With r2SCAN, we obtain for Cs5P5Se12 (P-4) a cohesive energy E_coh of 3.06 eV atom⁻¹. With r²SCAN+rVV10, we obtain for Ba3Bi2TeO9 (P-3c1) a cohesive energy E_coh of 4.84 eV atom⁻¹. In the lab, In2O3 (Ia-3) shows a cohesive energy of 2152 kJ/mol (cubic, atomization energy at 0 K). Calculations on bixbyite In2O3 (Ia-3) with r2SCAN yield a cohesive energy E_coh of 4.50 eV atom⁻¹. Experiment gives Ba (Im-3m) a cohesive energy of 42 kcal/mol (298 K). With r²SCAN+rVV10, we obtain for Ba (Im-3m) a cohesive energy E_coh of 2.23 eV atom⁻¹. With r2SCAN, we obtain for ThOS (P4/nmm) a cohesive energy E_coh of 7.25 eV atom⁻¹. With diffusion Monte Carlo, we obtain for CaNb2O6 (Pbcn) (on the r2SCAN structure) a cohesive energy E_coh of 6.65 eV atom⁻¹. With r2SCAN, we obtain for alpha-Zn3P2 (P42/nmc) a cohesive energy E_coh of 2.51 eV atom⁻¹. With r²SCAN+rVV10, we obtain for GdPt2 (Fd-3m) a cohesive energy E_coh of 6.65 eV atom⁻¹. Calculations on PbFCl-type BaClF with r2SCAN yield a cohesive energy E_coh of 5.02 eV atom⁻¹. With r²SCAN+rVV10, we obtain for orthorhombic EuF3 a cohesive energy E_coh of 5.33 eV atom⁻¹. With r²SCAN+rVV10, we obtain for MoSi2-type Hf2Cu a cohesive energy E_coh of 5.99 eV atom⁻¹. Calculations on monoclinic NiP2 with r2SCAN yield a cohesive energy E_coh of 4.22 eV atom⁻¹. With r2SCAN, we obtain for monoclinic Li2ZrO3 (C2/c) a cohesive energy E_coh of 5.84 eV atom⁻¹. Experiment gives PbTe (Fm-3m) a cohesive energy of 465 kJ/mol (heats of formation). With r2SCAN, we obtain for rock-salt PbTe (Fm-3m) a cohesive energy E_coh of 3.05 eV atom⁻¹. Calculations on full-Heusler Co2MnSn with r2SCAN yield a cohesive energy E_coh of 4.12 eV atom⁻¹. Calculations on Ce6Si4S17 (P-1) with r²SCAN+rVV10 yield a cohesive energy E_coh of 5.34 eV atom⁻¹.